First-principles data

compound; symmetry; functional; result
CsVSb; P4/nmm, no. 129; DFT (PBEsol); "volumetric mass density 4.703 g/cm3; mean nearest-neighbor separation 2.985 Å; cell parameter a 4.050 Å; c 13.16 Å; average distance from the V site to its 4 nearest neighbors 2.682 Å"
Ga2AlSb2As; C222_1, no. 20; r2SCAN meta-GGA; "volumetric mass density 5.008 g/cm3; mean nearest-neighbor separation 2.540 Å; cell parameter a 5.996 Å; b 17.90 Å; c 5.990 Å; average distance from the Sb site to its 4 nearest neighbors 2.647 Å"
Ta2Ir; I4/mmm, no. 139; r2SCAN meta-GGA; "volumetric mass density 18.21 g/cm3; mean nearest-neighbor separation 2.786 Å; cell parameter a 2.889 Å; c 12.11 Å; average distance from the Ir site to its 12 nearest neighbors 2.820 Å"
ordered Ta0.8Nb0.2Se2; Cm, no. 8; r2SCAN+D3(BJ); "volumetric mass density 8.052 g/cm3; mean nearest-neighbor separation 2.578 Å; cell parameter a 18.96 Å; b 3.450 Å; c 10.24 Å; interaxial angle β in the conventional cell 98.42 degrees"